DFT results

With PBEsol+SOC, we obtain for Y2Co5P2 (P4/mmm, No. 123) (ε_biax = -1.5% in the (001) plane) an electronic density of states near the Fermi level (within about 0.2 eV) of 0.649 states/eV per atom, a largest local magnetic moment (spin contribution) of 0.325 μ_B and a max. abs. orbital moment on a single atom of 0.023 μ_B.
With optB86b-vdW, we obtain for Pb4SiGe3 (Pmm2) an electronic density of states near the Fermi level (within about 0.2 eV) of 0.473 states/eV per atom.
Calculations on Hf6CSb (R-3, No. 148) with r2SCAN+SOC yield an electronic density of states near the Fermi level (within about 0.2 eV) of 0.434 states/eV per atom.
With rVV10, we obtain for KPtH3 (P63/mmc, No. 194) (remark: doubtful) an electronic density of states near the Fermi level (within about 0.2 eV) of 0.088 states/eV per atom.
Calculations on Cs2AgPbBr5Cl (I4mm, No. 107) with r2SCAN yield an electronic density of states near the Fermi level (within about 0.2 eV) of 0.140 states/eV per atom, a shear modulus (VRH average) of 10.68 GPa, an E_VRH of 28.24 GPa, an elastic constant C11 of 38.92 GPa, an elastic constant C12 of 21.69 GPa and an elastic constant C13 of 18.28 GPa.
With optB88-vdW, we obtain for LaZnGe (P63/mmc) (on the lattice of CaZnGe) an electronic density of states near the Fermi level (within about 0.2 eV) of 0.875 states/eV per atom.
Calculations on alpha′-Ag3In (Pm-3m) (+2.4% uniaxial strain along [110]) with PBEsol yield an electronic density of states near the Fermi level (within about 0.2 eV) of 0.287 states/eV per atom, a ⟨vF⟩ of 12.24 10⁵ m/s, a strain-induced change in total energy of 1.814 meV atom⁻¹ and a tension-positive uniaxial stress of 1.475 GPa.
Calculations on TiW3C2N2 (P3m1) with PBEsol yield an electronic density of states near the Fermi level (within about 0.2 eV) of 0.394 states/eV per atom, an electron spin polarization in an energy window around EF of -6.31 % and a largest local magnetic moment (spin contribution) of 0.247 μ_B.
With HSE06, we obtain for CaNiSi2 (P63/mmc, No. 194) (under uniaxial strain of +2% in the [0001] direction, other dimensions fixed) an electronic density of states near the Fermi level (within about 0.2 eV) of 0.248 states/eV per atom, a strain-induced change in total energy of 2.034 meV atom⁻¹ and a tension-positive uniaxial stress of 2.071 GPa.
Calculations on Nb2Au3 (I4/mmm, No. 139) with SCAN yield an electronic density of states near the Fermi level (within about 0.2 eV) of 0.619 states/eV per atom.
With PBEsol, we obtain for Co6InSb (P4/mmm, No. 123) an electronic density of states near the Fermi level (within about 0.2 eV) of 1.524 states/eV per atom, an electron spin polarization in an energy window around EF of -80.88 % and a largest local magnetic moment (spin contribution) of 1.353 μ_B.
With PBEsol, we obtain for Hf3B2N (P-3m1, No. 164) (uniaxial [0001] strain of -2.4%) an electronic density of states near the Fermi level (within about 0.2 eV) of 0.248 states/eV per atom, a strain-induced change in total energy of 6.461 meV atom⁻¹ and a tension-positive uniaxial stress of -6.674 GPa.
With vdW-DF-cx, we obtain for PdCuAuIn (Pmmm, No. 47) an electronic density of states near the Fermi level (within about 0.2 eV) of 0.358 states/eV per atom and a ⟨vF⟩ of 7.823 10⁵ m/s.
With LDA, we obtain for ordered Sn2.5Si0.5C2 (Cm, No. 8) an electronic density of states near the Fermi level (within about 0.2 eV) of 0.323 states/eV per atom.
Calculations on IrCo3Ru (R3m, No. 160) with mBEEF yield an electronic density of states near the Fermi level (within about 0.2 eV) of 0.964 states/eV per atom, an electron spin polarization in an energy window around EF of -19.28 % and a largest local magnetic moment (spin contribution) of 1.977 μ_B.
With PBEsol, we obtain for tetragonal MoGe2 (uniaxial [100] strain of +3%) an electronic density of states near the Fermi level (within about 0.2 eV) of 0.246 states/eV per atom, a ⟨vF⟩ of 3.870 10⁵ m/s, a strain-induced change in total energy of 11.13 meV atom⁻¹ and a tension-positive uniaxial stress of 8.020 GPa.
Calculations on RuIrCo6 (Pmm2) with BEEF-vdW yield an electronic density of states near the Fermi level (within about 0.2 eV) of 1.121 states/eV per atom, an electron spin polarization in an energy window around EF of -10.74 % and a largest local magnetic moment (spin contribution) of 1.665 μ_B.
With WC, we obtain for SrIr3Ga2 (P6/mmm, No. 191) (remark: doubtful) an electronic density of states near the Fermi level (within about 0.2 eV) of 0.525 states/eV per atom.
Calculations on Cr8Al (I4/mmm, No. 139) (uniaxial [001] strain of -0.5%) with BEEF-vdW yield an electronic density of states near the Fermi level (within about 0.2 eV) of 0.727 states/eV per atom.
With WC, we obtain for MoFeCoGe (F-43m, No. 216) an electronic density of states near the Fermi level (within about 0.2 eV) of 0.771 states/eV per atom, a ⟨vF⟩ of 2.542 10⁵ m/s, an electron spin polarization in an energy window around EF of 45.99 % and a largest local magnetic moment (spin contribution) of 1.222 μ_B.
Calculations on CrB-type ScSi (Cmcm) (+3% biaxial strain in the (100) plane, other dimensions held) with rSCAN yield an electronic density of states near the Fermi level (within about 0.2 eV) of 0.524 states/eV per atom and a ⟨vF⟩ of 4.414 10⁵ m/s.
With r2SCAN, we obtain for Zr2FeIr (P4/mmm) an electronic density of states near the Fermi level (within about 0.2 eV) of 0.713 states/eV per atom, a ⟨vF⟩ of 4.316 10⁵ m/s, an electron spin polarization in an energy window around EF of -8.80 % and a largest local magnetic moment (spin contribution) of 2.292 μ_B.
Calculations on Zr3Au2 (I4/mmm, No. 139) with MS-B86bl yield an electronic density of states near the Fermi level (within about 0.2 eV) of 1.025 states/eV per atom.
Calculations on Y2TaP3O (Immm, No. 71) with HSE06 yield an electronic density of states near the Fermi level (within about 0.2 eV) of 0.043 states/eV per atom, a shear modulus (VRH average) of 57.82 GPa, an E_VRH of 149.6 GPa, a νH of 0.293, a longitudinal wave speed cL in a polycrystal of 5.921 km/s and a vt (polycrystal) of 3.202 km/s.